Q: What does r2SCANh give for Ni1 S2 Th1 (space group P21/c)?
A: The net magnetization is 0.0 μ_B/atom.

Q: What does r2SCAN+U give for Ca1 Fe1 Ga1 O5 Pb1 (space group P212121)?
A: The net magnetization is 0.0 μ_B/atom.